Computed values

We ran DFT-PBEsol on LiSn2Cl5 [P1] (+2% biaxial strain in the (001) plane) (remark: doubtful) and found that its hole mass (harmonic mean over directions) is 1.149 m_e.

We ran DFT-PBEsol on ε-bismuth sesquioxide [Pccn] ((001)-plane biaxial strain: -3.6%, cell clamped out of plane) and found that its hole mass (harmonic mean over directions) is 0.693 m_e, its energy relative to the unstrained cell is 17.11 meV/atom and its mean in-plane stress, positive in tension is -4.341 GPa.

We ran DFT-PBEsol on monoclinic Ti3Pt2NiSi3 [Cc] and found that its hole mass (harmonic mean over directions) is 1.004 m_e and its energy relative to the Imm2 order is 0.199 meV/atom.

We ran DFT-r2SCAN on monoclinic Ca2LaAsO6 [P2_1/c] and found that its hole mass (harmonic mean over directions) is 1.909 m_e.

We ran DFT (LDA) on tetragonal SrCaCu4O4 [I-4m2] (under +4.5% shear between [100] and [001]) (remark: doubtful: the cells may differ in a second way, such as a distortion that only some of them made, so their differences needn't come from the stated change) and found that its hole mass (harmonic mean over directions) is 0.716 m_e.

We ran DFT-PBEsol on AgPbSeF [P4/nmm] (+2% biaxial strain in the (001) plane, other dimensions held) and found that its hole mass (harmonic mean over directions) is 0.557 m_e, its energy relative to the unstrained cell is 7.012 meV/atom and its mean in-plane stress, positive in tension is 2.880 GPa.

We ran WC on monoclinic Sc2GeO5 [C2/c] (uniaxial strain ε = +1% along [010]) (remark: doubtful) and found that its hole mass (harmonic mean over directions) is 2.646 m_e.

When SrS [Pm-3m] (at 1.5 GPa) is calculated with rSCAN, the hole mass (harmonic mean over directions) is 0.437 m_e.